Crystal, Symmetry, Method, States at the Fermi level [per eV per atom]
Nb₂Ta₇, P3̄m1, r²SCAN, 1.23
P₃Sc₇, P6₃mc, r²SCAN, 0.56
Au₂Ga₉La₃, Immm, r²SCAN, 0.37
Co₅FeTi₄, P4/mmm, r²SCAN, 0.47
Cu₈In₃Y, R3m, r²SCAN, 0.19
La2Ag2In, P4/mbm, r²SCAN, 0.74
CGaNNb₃, P3̄m1, r²SCAN, 0.38
AgPd₃Pt, C2/m, r²SCAN, 1.09